{"formula": "m-HfO2", "case": "Al on the Hf site adjacent to W on the Hf site (AlHf–WHf), charge -1, spin 1, about C1 symmetry, nucleus: Hf with 7 O at 2.03 to 2.26 Å, 3.57 Å from the atom with the most spin", "xc": "r²SCAN on HSE06 geometries", "remark": "hardly checked against measurements for such a metal; the isotropic part lacks core polarization", "isotropic ¹⁷⁷Hf hyperfine coupling a [MHz]": 5.18, "axial ¹⁷⁷Hf hyperfine coupling b (A∥ = a + 2b) [MHz]": 0.25}